First-principles data

crystal & symmetry & case & functional & result \\
\hline
monoclinic Sn2GeO6 & P21/c & - & r²SCAN+rVV10 & net spin moment 0.0 μB/atom \\
rhombohedral Bi2Mg15Te12 & R-3 & - & r²SCAN+rVV10 & net spin moment 0.0 μB/atom \\
orthorhombic Sc3Zr6Ga2Ge6Te & Pnma & - & r²SCAN+rVV10 & net spin moment 0.0 μB/atom \\
Au2Hf2Ti2N3 & P-3m1 & no spin & DFT (r2SCAN) & density 12.39 g/cm^3; E_coh per atom 6.20 eV/atom; electronic density of states at the Fermi level N(E_F) 0.669 per eV per atom \\